First-principles data

D022-MgAl3 in I4/mmm | PET-OMat-S (machine-learned potential) | lowest optical-branch frequency at the BZ center (negative for an imaginary mode): 163.7 cm^-1
Sr3CaSe4 (strontium calcium selenide) in #221 | PBEsol | volumetric mass density: 4.476 g/cm³ | avg. NN distance r_NN: 3.062 Å | cell length a: 6.123 Å | mean Sr–neighbor distance (6 nearest neighbors): 3.062 Å | mean Ca–neighbor distance (6 nearest neighbors): 3.062 Å
LiIrBi2O6 (lithium iridium bismuth oxide) in #146, (11-20) plane strained biaxially by -3.6%, remaining dimensions unchanged | mBEEF | DOS near E_F (about ±0.2 eV): 0.447 states/eV per atom
SnGe5Se5Te in #156, pressure: 1.5 GPa | B3LYP (remark: doubtful: it relaxed to a cell whose proportions differ from the given one's by over 8%) | calculated VBM–CBM gap: 1.28 eV
BaSr3Te4 (barium strontium telluride) in #123 | rev-vdW-DF2 | lowest optical-branch frequency at the BZ center (negative for an imaginary mode): 33.25 cm^-1
RbKMgGeO4 in #82 | SevenNet-l3i5 (machine-learned potential) | G_VRH: 19.05 GPa | Young's modulus (Voigt–Reuss–Hill average): 51.15 GPa | stiffness matrix element C11: 111.7 GPa | stiffness matrix element C12: 24.25 GPa | stiffness matrix element C13: 46.06 GPa | stiffness matrix element C33: 53.65 GPa
MgMo2Si2 in P4/mbm | HISS+SOC | V/N: 14.1 Å³ per atom
InAl2N3 (indium aluminum nitride) in #156, -1% [0001] uniaxial strain | r²SCAN | strain energy E_s: 1.475 meV/atom | uniaxial stress (tension positive): -3.722 GPa
Mg2AlBiO6 (magnesium aluminum bismuth oxide) in #146 | PBEsol (remark: doubtful) | reciprocal of the direction-averaged inverse hole effective mass: 1.921 m₀
Mg4SnC2Sb in P-6m2 | r2SCAN+SOC | DOS near E_F (about ±0.2 eV): 0.683 states/eV per atom
YScIn2N4 (yttrium scandium indium nitride) in #12, under biaxial strain of +2.4% in the (001) plane | r²SCAN | static ε_r: 78.7
NaZr2BiTe2 (sodium zirconium bismuth telluride) in #166 | PBEsol | lowest optical-branch frequency at the BZ center (negative for an imaginary mode): 72.34 cm^-1
Mg2Sc2Pt4B (magnesium scandium platinum boride) in #139 | LDA | DOS near E_F (about ±0.2 eV): 0.467 states/eV per atom
MgZnGa4O8 (magnesium zinc gallium oxide) in #160 | DD-r2SCANH | calculated VBM–CBM gap: 5.31 eV [lab value: Zn0.5Mg0.5Ga2O4 (alloy, spinel, Fd-3m): band gap = 4.75 eV (single crystal)]
Rb2ZnGeTe4 in #121 | PBE0 | lowest optical-branch frequency at the BZ center (negative for an imaginary mode): 43.99 cm^-1
BZO (BaZrO3) in #140, under +3% shear between [110] and [001] | PBEsol | strain energy E_s: 3.157 meV/atom | stress in shear: 2.408 GPa